{"compound": "Ga vacancy near the interface of Al2O3 on GaN(0001)", "system": "depth 3.4 Å in GaN, interface 1 = Ga-polar (0001) GaN meeting Al2O3, 4 N nearest neighbours", "method": "hybrid DFT (HSE06)", "remark": "one site in one model; a metastable level; not converged with the cell's size; this method missed its lab check; includes rebonding", "defect transition level above the valence band of GaN for charge -2 → -3, without lattice relaxation after the transition [eV]": 2.97, "E_relax after vertical transition (-2 → -3) [eV]": 1.37, "defect transition level above the valence band of GaN for charge -3 → -2, without lattice relaxation after the transition [eV]": 1.56, "E_relax after vertical transition (-3 → -2) [eV]": 0.05, "1D configuration coordinate offset ΔQ, charge states -2/-3 [amu^½ Å]": 6.3}